We ran DD-r2SCAN on the complex formed by a Sr-on-La substitution and a F-on-O substitution (SrLa–FO) in rhombohedral perovskite lanthanum aluminum oxide (in its lowest form at each charge) (remark: rough, as the host's stress is far from linear; depends on the cell's size; not checked against measurements) and found that its pressure coefficient of the energy separation from the VBM up to the (+1/0) level is -6 meV/GPa and its rate of change with pressure of E_C − E_T for the (+1/0) level is -3 meV/GPa.